Computed values

Crystal  System  Functional  Remark  Result
pristine RuAl(110)  ordered monolayer of the alkyne C6H10 (R-C≡CH → RCC* + ½ H2, R = butyl), packing density 3.19 molecules/nm², 2 per supercell  optB88-vdW on rev-vdW-DF2 geometries  not checked against measurements; r2SCAN+rVV10's magnetism here may be an artefact  average reaction energy per adsorbate (uncoated surface and gas as reference, negative = favourable) -2.38 eV
bare tetragonal SrTiO3(001), TiO2-ended  ordered monolayer of the thiol C12H26S (R-SH → RS* + H*, R = dodecyl, H* on a surface anion), packing density 4.95 molecules/nm², 3 per supercell  r2SCAN+rVV10 on rev-vdW-DF2 geometries  not checked against measurements; protons moved, so the layer isn't quite the equation's product  average reaction energy per adsorbate (uncoated surface and gas as reference, negative = favourable) -2.10 eV
clean rutile TiO₂ (110) surface  ordered monolayer of the phosphonic acid C2H7O3P (R-PO(OH)2 → RPO3H* + H*, R = ethyl, H* on a surface anion), packing density 5.23 molecules/nm², 2 per supercell  r2SCAN+rVV10 on rev-vdW-DF2 geometries  not checked against measurements; sensitive to the slab's thickness; not every molecule is bonded to the surface; a proton has passed between the heads, so the equation gives their average form  average reaction energy per adsorbate (uncoated surface and gas as reference, negative = favourable) -2.18 eV
bare Ag(111)  ordered monolayer of the alkyne C8H6 (R-C≡CH → RCC* + ½ H2, R = phenyl), 3.97 molecules per nm², 2 per cell  r2SCAN+rVV10 on rev-vdW-DF2 geometries  not checked against measurements  average reaction energy per adsorbate (uncoated surface and gas as reference, negative = favourable) -0.59 eV; work function Φ of the uncoated substrate 4.55 eV
unmodified platinum (111)  ordered monolayer of the phosphonic acid C4H11O3P (R-PO(OH)2 → RPO3* + H2, R = butyl), packing density 3.75 molecules/nm², 1 per supercell  optB88-vdW on rev-vdW-DF2 geometries  not checked against measurements  average reaction energy per adsorbate (uncoated surface and gas as reference, negative = favourable) -0.25 eV
bare GaN(10-10)  ordered monolayer of the thiol C12H10S (R-SH → RS* + H*, R = biphenyl-4-yl, H* on a surface anion), 4.06 molecules per nm², 2 per cell  rev-vdW-DF2  not checked against measurements  average reaction energy per adsorbate (uncoated surface and gas as reference, negative = favourable) -3.34 eV; area-normalized reaction energy with respect to the uncoated substrate and the vapor (negative values favorable) -13.6 eV/nm²
pristine NiAl(110)  ordered monolayer of the phosphonic acid C11H25O3P (R-PO(OH)2 → RPO3H* + ½ H2, R = undecyl), packing density 4.33 molecules/nm², 1 per supercell  BEEF-vdW on rev-vdW-DF2 geometries  not checked against measurements  average reaction energy per adsorbate (uncoated surface and gas as reference, negative = favourable) -2.83 eV; work function Φ of the uncoated substrate 4.93 eV
unmodified tantalum (110)  ordered monolayer of the carboxylic acid C12H24O3 (R-COOH → RCOO* + ½ H2, R = 11-hydroxyundecyl), packing density 5.21 molecules/nm², 2 per supercell  optB88-vdW on rev-vdW-DF2 geometries  not checked against measurements; a carboxylate has bent over, and binds through its carbon too  average reaction energy per adsorbate (uncoated surface and gas as reference, negative = favourable) -4.49 eV
bare (001)-oriented monoclinic HfO₂ surface  ordered monolayer of the carboxylic acid C12H24O3 (R-COOH → RCOO* + H*, R = 11-hydroxyundecyl, H* on a surface anion), packing density 3.79 molecules/nm², 1 per supercell  r2SCAN+rVV10 on rev-vdW-DF2 geometries  not checked against measurements; the surface may rebuild to a lower form; includes a rearrangement of the surface  average reaction energy per adsorbate (uncoated surface and gas as reference, negative = favourable) -3.66 eV
unmodified rhodium (111)  ordered monolayer of the sulfonic acid C6H6O3S (R-SO3H → RSO3* + ½ H2, R = phenyl), packing density 4.6 molecules/nm², 2 per supercell  rev-vdW-DF2  not checked against measurements  average reaction energy per adsorbate (uncoated surface and gas as reference, negative = favourable) -1.43 eV; area-normalized reaction energy with respect to the uncoated substrate and the vapor (negative values favorable) -6.6 eV/nm²; work function Φ of the uncoated substrate 5.46 eV
α-Al₂O₃ (surface orientation (1-102), no adsorbates)  ordered monolayer of the carboxylic acid C11H5F17O2 (R-COOH → RCOO* + H*, R = 1H,1H,2H,2H-perfluorodecyl, H* on a surface anion), packing density 2.05 molecules/nm², 1 per supercell  optB88-vdW on rev-vdW-DF2 geometries  not checked against measurements  average reaction energy per adsorbate (uncoated surface and gas as reference, negative = favourable) -4.31 eV
bare Ni(111)  ordered monolayer of the phosphonic acid C11H25O4P (R-PO(OH)2 → RPO3H* + ½ H2, R = 11-hydroxyundecyl), 3.21 molecules per nm², 1 per cell  BEEF-vdW on rev-vdW-DF2 geometries  not checked against measurements  average reaction energy per adsorbate (uncoated surface and gas as reference, negative = favourable) -1.81 eV; work function Φ of the uncoated substrate 5.28 eV